Simulation summary

Compound; Space group; Case; Method; Remark; Ionization potential (IP) [eV]
(100)-oriented tetragonal BLiMgN2 surface; No. 119; slab thickness = 15.1 Å; HSEsol; -; 5.6
(0001)-oriented rhombohedral bismuth sulphide surface; No. 167; slab thickness = 9.3 Å; vdW-DF3-opt2; -; 5.0
K2SrCd2O4; C2/m; (010) surface, 3.7 Å film; DFT-PBEsol; -; 3.3
(010)-oriented monoclinic ordered ZnSe0.5Te0.5 surface; No. 8; slab thickness = 6.2 Å; HISS; -; 6.3
Br2PtSe2; -; V_Se[0] defect in a sheet, simulation box of 20 atoms; HISS; doubtful; 6.9
BaAgAsTe3; P21/m; (110) surface, 3.9 Å film; rev-vdW-DF2; -; 4.8
(11-20)-oriented rhombohedral CdInSbSe surface; No. 160; slab thickness = 13.4 Å; DFT (LDA); -; 5.1
(001)-oriented monoclinic CsKO surface; No. 12; slab thickness = 20.3 Å; DFT-PBEsol; -; 2.0